Computed values

formula  symmetry  case  method  remark  result
gas-phase ion-pair formation e⁻ + AlMe2(OSiH3) → AlMe(OSiH3)⁺ + CH3⁻ + e⁻  -  -  r²SCAN-D4//ωB97X-D3(BJ)  not checked against measurements  minimum energy thermochemically required for the reaction at 0 K 10.08 eV
OH/H-terminated Ge(100)-(2×1) (one of each per dimer, all OH on the same side of the dimer row)  -  band of the C-C stretch of CH3 bonded to C (mixed with the N-C stretch of CH3 bonded to N; the higher in wavenumber of 2 such; one mode per cell) at the reacting site after the step O-H* + Hf(NEtMe)4 → O-Hf(NEtMe)3* + HNEtMe, in-plane cell area of 1.3 nm²  GGA-PBEsol  not checked against measurements; the product may have lower forms; rough, from few k-points  I_IR per cell (in-plane, x + y) 40 km/mol
the gas-phase abstraction Rh(acac)3 + OH → Rh(CH3C(O)CHC(CH2)O)(acac)2 + H2O  -  acac: acetylacetonate  r²SCAN-D4//ωB97X-D3(BJ)  the same calculation in ωB97M-V missed its lab check on activation energies  enthalpy barrier at 298 K with respect to the free reactants on the doublet potential energy surface -38.9 kJ mol⁻¹
B4 zinc oxide  -  oxygen divacancy (Va_{O}–Va_{O}), N↑ − N↓ equivalent to 1 μB at q = +1 and 0 μB at q = 0  r2SCAN meta-GGA  one charge is never the lowest (negative U); the pair isn't bound at some charges; this method missed its lab check  (+1/0) CTL above the VBM 0.59 eV; (+1/0) CTL below the CBM 0.67 eV
polar orthorhombic hafnium oxide  Pca2₁  sulfur interstitial defect, in the energetically most favorable arrangement on its migration route  r2SCAN meta-GGA  a rival form or path lies close; not checked against measurements  min eig(P_ij), elastic dipole tensor, q = +2, E_F − E_VBM = 0 (positive for expansion) 6.7 eV; intermediate principal component of the defect elastic dipole in charge state +2, Fermi energy at the valence-band maximum, positive for a defect that expands the host 18.4 eV; elastic dipole tensor, max. principal value (q = +2, E_F at VBM, > 0 for expansion) 34.7 eV
gas-phase dissociative electron attachment e⁻ + c-C3H6 → C3H5 (SMILES [CH]1CC1) + H⁻  -  parent molecule: cyclopropane  B2GP-PLYP-D3(BJ)//ωB97X-D3(BJ)  not checked against measurements  minimum energy thermochemically required for the reaction at 0 K 4.02 eV
polar orthorhombic (Pca21) HfO2 with Ce on 6.25% of the cation sites  -  (001) film at +3% biaxial strain, one quasi-random Hf30Ce2O64 cell, single domain, axis 1 the long one and 3 along the polarization as counted from fluorite  GGA-PBEsol  not checked against measurements  piezoelectric coefficient e33 -2.53 C/m²; piezoelectric coefficient e31 -4.04 C/m²; piezoelectric coefficient e32 -2.23 C/m²; piezoelectric coefficient e15 -0.79 C/m²; piezoelectric coefficient e24 0.29 C/m²
surface reaction MoO₂Cl₂* + H* ⟶ MoO₂Cl* + HCl* on the Mo(110) slab  -  -  harmonic transition-state theory on rev-vdW-DF2  this method missed its lab check on barriers; probably too high; only an estimate, as no saddle converged  200 °C forward rate constant per site at unit coverages, log10(k/s⁻¹) -11.3; 300 °C forward rate constant per site at unit coverages, log10(k/s⁻¹) -6.7; 400 °C forward rate constant per site at unit coverages, log10(k/s⁻¹) -3.4; log₁₀(k_−1/s⁻¹), reverse step, per site with θ = 1 for each reacting adsorbate, T = 300 °C 10.2
a 5-layer stack of WSe2 in AbA BcB CbC BcB AbA stacking  -  sites lettered from the bottom, anions in capitals  rev-vdW-DF2 with spin-orbit coupling  not checked against measurements  valence band maximum at the Γ point with respect to the top-surface vacuum level -4.989 eV; share of the VBM partial charge density in layer 1 from the bottom 5 %; share of the VBM partial charge density in layer 2 from the bottom 26 %; share of the VBM partial charge density in layer 3 from the bottom 39 %; share of the VBM partial charge density in layer 4 from the bottom 26 %; share of the VBM partial charge density in layer 5 from the bottom 5 %
perovskite-structured SrTiO₃  -  (001) film clamped to the lattice of LaNiO3, space group I4cm, pseudocubic axes a ≤ b, single domain at 0 K and fixed strain  DFT-LDA  the same calculation in r2SCAN+rVV10 missed its lab check; seems to include a switch that may be irreversible; the cell is polar, so this may be a frozen ferroelectric's response; r2SCAN+rVV10 missed a lab check of how strain shifts anatase's soft mode; omits the quantum motion that keeps real SrTiO3 non-polar  induced out-of-plane polarisation at a field of 1 MV/cm, in the softer sense 47.27 μC cm⁻²; capacitive energy density at 1 MV/cm (E ⊥ film plane, softer bias direction) 2.35 J/cm³
Ru (ruthenium)  P6₃/mmc  substitutional manganese impurity  r2SCAN meta-GGA  it's magnetic in only some functionals  Ω_rel (supercell size: 216 sites) -0.3 Å3; shortest defect–Ru distance 2.65 Å; Q_Bader(Mn), defect atom 0.70 e; m_loc(Mn defect), sign relative to the total moment of the cell 3.10 μB
Nb (niobium)  Im3̄m  shear plane (112), shear direction [1̄1̄1], remaining stresses zero  GGA-PBEsol  -  shear stress (true) at 1.4% applied shear strain 0.46 GPa; shear stress (true) at 2.4% applied shear strain 0.64 GPa; shear stress (true) at 3% applied shear strain 0.69 GPa; shear stress (true) at 3.5% applied shear strain 0.74 GPa; shear stress (true) at 7% applied shear strain 2.18 GPa; shear stress (true) at 10.5% applied shear strain 3.99 GPa
H/Si(001)-(2×1) with ε∥ = +3.0%  -  neutral Sn atom on Si's site, A = 2.51 nm² per surface cell  rev-vdW-DF2//r²SCAN+rVV10  r2SCAN+rVV10 missed its lab check  E_seg(9→1), top layer, negative = favourable -0.05 eV; segregation energy from layer 9 to layer 2, negative if favorable -0.20 eV; segregation energy from the ninth to the third atomic layer (between the dimer rows), negative if favourable -0.32 eV; E_seg(9→3), site below a dimer row, negative = favourable 0.13 eV; segregation energy from the ninth to the fourth atomic layer (between the dimer rows), negative if favourable -0.20 eV; E_seg(9→4), site below a dimer row, negative = favourable 0.16 eV
low-density amorphous InGaZnO₄ (4.75 g/cm³)  -  Ga atom (neighbours O at 1.88, 1.92, 2.00 and 2.01 Å; H at 1.68 Å; nearest metal Zn at 2.77 Å; 1.68 Å from the defect) at interstitial H (charge -1; as H on metal; nearest metals Ga at 1.7 Å, Zn at 1.8 Å, Ga at 3.1 Å, In at 3.4 Å and In at 3.5 Å)  r²SCAN ΔSCF  not checked against measurements; a learned potential made the glass; usually not the lowest form at this charge; without the cell's charged background, about 0.2 eV higher per unit of positive charge  Ga 2p binding energy relative to the average for gallium in the defect-free film -0.35 eV
gaseous NCl  -  name: nitrogen monochloride  ωB97M-V//ωB97X-D3(BJ)  -  cation relaxation energy (E_relaxed − E_neutral geometry) -0.31 eV
amorphous In-Zn-O with In:Zn = 1:5  -  Zn atom (bonded to 5 O at 1.94 to 2.41 Å), pristine, quenched model 2  r2SCAN meta-GGA  such values missed their lab check; a learned potential made the glass; the sign means little, as η is near 1  ⁶⁷Zn quadrupole coupling constant (C_Q) 22.2 MHz; EFG tensor asymmetry 0.99
the gas-phase addition MoOCl3 + H2 → MoH(OH)Cl3  -  -  ωB97X-D3(BJ)  -  entropy of reaction at 298 K and 1 bar -118.8 J/(mol K); zero-point energy correction to the reaction enthalpy 21.1 kJ mol⁻¹
wurtzite Al₀.₇₅Sc₀.₂₅N co-doped with Zn on 4.17% of cation sites and O on 4.17% of anion sites  -  zero pressure, one Al₃₄Sc₁₂Zn₂N₄₆O₂ SQS  r²SCAN+rVV10  -  mean basal-plane Born effective charge of N (⊥ c) -2.69 e; Z*_33(N), mean, with axis 3 along c -2.84 e; mean basal-plane Born effective charge of O (⊥ c) -2.40 e; Z*_33(O), mean, with axis 3 along c -2.56 e
Zn adatom on a free-standing 1H-MoS₂ monolayer with two neighbouring V_S2 column vacancies, top and bottom S missing in each  -  -  rev-vdW-DF2 on r²SCAN+rVV10 geometries  the same calculation in r2SCAN+rVV10 missed its lab check  binding energy at the most stable site, relative to the free atom (positive = bound) 0.85 eV; transition-state energy for penetration relative to the free atom 1.01 eV; energy change from an adatom on the pristine sheet to the most stable site -0.70 eV; energy at the through-sheet saddle point with respect to an adatom on the defect-free sheet 1.16 eV
cristobalite-like germanium diselenide  I4̄2d  carbon incorporated on the germanium sublattice, using elemental reference phases for the atomic chemical potentials  HSE06 hybrid DFT  not checked against measurements  formation energy ΔE_f with the Fermi level at the center of the bandgap 3.31 eV; lowest-formation-energy charge state at midgap 0.00 e; E_form at the VBM (q = 0) 3.31 eV; E_form at the VBM (q = -2) 7.63 eV
dissociation of adsorbed CHCH₂CHC into adsorbed CCH₂CHC and H on Rh(211)  -  -  optB88-vdW//rev-vdW-DF2  the same calculation in rev-vdW-DF2 missed its lab check  forward barrier E_a,fwd, referenced to the adsorbed reactant 0.58 eV
C  Fd-3m  N on C's site next to O on C's site, charge -1, atom: N with 3 C at 1.44 to 1.46 Å, part of the defect  r²SCAN ΔSCF  such values missed their lab check  N 1s binding energy minus that of nitrogen substituting for carbon in charge state +1 -5.02 eV; initial-state component of the N 1s XPS chemical shift, referenced to nitrogen substituting for carbon in the +1 charge state -5.70 eV; final-state component of the N 1s CLS (vs. N_C with q = +1) 0.68 eV
SiFN(CH₃)₂* → SiN(CH₃)₂* + F* on the Si-terminated tetragonal MoSi₂(112) surface  -  -  harmonic transition-state theory on RPBE//rev-vdW-DF2  -  log₁₀(k_−1/s⁻¹), reverse step, per site with θ = 1 for each reacting adsorbate, T = 300 °C 5.3
an isolated pair of neutral Y and Hf atoms  -  lowest electronic state found, relative to the separate atoms  scalar-relativistic r²SCAN  not checked against measurements  potential energy of interaction with the atoms 0.35 Å apart 9490.2 eV; potential energy of interaction with the atoms 0.4 Å apart 6501.4 eV; potential energy of interaction with the atoms 0.45 Å apart 4581.9 eV; potential energy of interaction with the atoms 0.5 Å apart 3261.1 eV; potential energy of interaction with the atoms 0.6 Å apart 1700.2 eV; potential energy of interaction with the atoms 0.7 Å apart 960.0 eV
threefold-coordinated (sp²) amorphous BN  -  reaction B-N + H2 → B-H + H-N of one molecule with one B-N bond, for the bond with the lowest-energy transition state found  PBE0-D3(BJ) on r²SCAN+rVV10 geometries  barely checked against measurements; the glass is a bond-switching model; probably about 0.2 eV too low, to judge by coupled cluster on molecules; the H passes by way of another atom  reaction barrier measured from the molecule's most stable state beside the bond 0.31 eV
clean α-Al₂O₃(0001)  -  O atom (bonded to H and C, and to Al of the surface) of intact adsorbed iPrOH, coverage 0.73 × 10¹⁴ cm⁻²  HSE06 ΔSCF on r²SCAN+rVV10 geometries  -  O 1s core ionization energy (relative to the vacuum level of the surface with no adsorbate, calibrated using one experimental peak) 539.79 eV; binding energy offset of the oxygen 1s photoemission peak from the substrate's own peak 4.55 eV
InF₃(011̄2) slab  -  reaction In* + F* + HNMe2(g) → In(NMe2)* + HF(g) at a top In atom (originally bonded to 6 F), surface area of 1.17 nm² per cell  ωB97M-V//r²SCAN+rVV10  not checked against measurements  reaction energy of the ligand uptake step 0.26 eV
SiMe3(NMe2) adsorbed on bare β-Si3N4(0001)  -  coverage 0.67 per nm², reacted: split into SiC4H11N (on N and Si), H (on N) and CH3 (on Si), 1 Si-C and 1 C-H bonds opened  RPBE-D3//r²SCAN+rVV10  not checked against measurements; the surface is metastable, as it has a lower form; other products may be lower  reactive adsorption energy relative to the gas-phase molecule (negative = exothermic) -4.68 eV
the gas-phase reaction BBr3(NH3) → BBr3 + NH3  -  -  r²SCAN-D4//PBE0-D3(BJ)  this method missed its lab check  DH_298 (bond dissociation enthalpy) 106.9 kJ mol⁻¹
gas-phase dissociation TiCl4(SMe2) → TiCl4 + Me2S  -  -  B2GP-PLYP-D3(BJ)//ωB97X-D3(BJ)  not checked against measurements  bond dissociation energy (BDE) at 0 K 0.60 eV
RuAl (CsCl-type) Σ7(321)[1̄11] STGB with Si substituted for Al  -  number of solute atoms per unit GB area = 1.0 nm⁻²  r2SCAN meta-GGA  not checked against measurements  segregation energy from the same sort of site in bulk RuAl (negative if bound) at the most stable site -0.24 eV
gas-phase reaction VO(OiPr)3 + H2O → VO(OH)(OiPr)2 + iPrOH  -  -  ωB97M-V//PBE0-D3(BJ)  not checked against measurements; the barrier from the reactants' complex may be much higher  apparent enthalpy barrier of the single step at 298 K, relative to infinitely separated reactants 47.8 kJ mol⁻¹; single-step activation free energy from separated reactants at 298 K and 1 bar 90 kJ mol⁻¹; single-step activation free energy from separated reactants at 500 K and 1 bar 120 kJ mol⁻¹; single-step activation free energy from separated reactants at 700 K and 1 bar 149 kJ mol⁻¹